Simulation summary

The (110) face of tetragonal Ga4RhSc5 [P4/mmm, No. 123] (4.7 Å thick film) was studied in r²SCAN+SOC (remark: doubtful), where its density of states within about 0.2 eV of the Fermi level equals 0.986 states/eV per atom.
A (110) film of ThSb (about 11 Å thick, with Gd for the outermost Th) was studied in HISS, where its net moment equals 2.01 μB per atom.
The neutral point defect Kr(i) in hexagonal AuHf4C2S [P-6m2, No. 187] (relative to the pure elements, supercell of 32 atoms) was studied in HSE06 (remark: doubtful: it includes the strain energy of another functional's geometry), where its defect formation energy equals 7.46 eV.
The neutral point defect v(Si) in orthorhombic Cu2ScSi [Cmcm, No. 63] (relative to the pure elements, supercell of 32 atoms) was studied in SevenNet-0 (machine-learned potential), where its defect formation energy equals 2.03 eV.
monoclinic SnAuPd3 [C2/c, No. 15] was studied in HSE06, where its density of states within about 0.2 eV of the Fermi level equals 0.322 states/eV per atom.
Within SevenNet-l3i5+D3(BJ) (machine-learned potential), the point defect Te(S) in tetragonal TlCd2AgS4 [I-42m, No. 121] (substituted fraction x = 1/16) is found to have a substitution energy of 0.59 eV.
Within r2SCAN, the neutral point defect v(Zr) (site 2 of 2) in rhombohedral Zr3Hf4C7 [R-3m, No. 166] (supercell of 42 atoms) is found to have a density of states within about 0.4 eV of the Fermi level of 0.261 states/eV per atom.
Within HSE06, orthorhombic NiCoMn2Ba2P4 [C222, No. 21] is found to have an energy of formation of -0.47 eV per atom.
Within mBEEF, the neutral point defect v(O) (next to 2 Cd and 2 Zn) in tetragonal ZnCdMgO3 [P-4m2, No. 115] (supercell of 48 atoms) is found to have a calculated widest gap near the Fermi level of 1.306 eV and a calculated gap between filled and empty levels of 1.306 eV.
Within r²SCAN+D3(BJ), an atomically thin sheet of trigonal PbLa2I2 [P-3m1, No. 164] (number of layers: 3) is found to have an electron affinity of 4.06 eV.
Within PBEsol, the (110) face of orthorhombic NiNbTa [Fmmm, No. 69] (4.2 Å thick film) is found to have a surface energy of 2.71 J/m².
LaAlWO6 [P312] was studied in HSE06, where its energy of formation equals -2.90 eV per atom.
Within r2SCAN, the neutral point defect Ir(Sc) in orthorhombic InIrSc2O8 [Cmmm, No. 65] (supercell of 24 atoms) is found to have a mean outward shift of the defect site's first shell of neighbours of -0.127 Å and a largest shift of a host atom of 0.185 Å.
Pt2CuAl [Pmmm] was studied in PBEsol, where its elastic Debye temperature equals 331.1 K.
monoclinic BiLaRb2S4 [P2/m, No. 10] was studied in DD-r²SCANH, where its calculated widest gap near the Fermi level equals 3.200 eV and its calculated gap between filled and empty levels equals 3.200 eV.
The neutral point defect Mg(Ir) in cubic ZnPtIrMg [F-43m, No. 216] (supercell of 32 atoms) was studied in r2SCAN, where its density of states within about 0.4 eV of the Fermi level equals 0.219 states/eV per atom.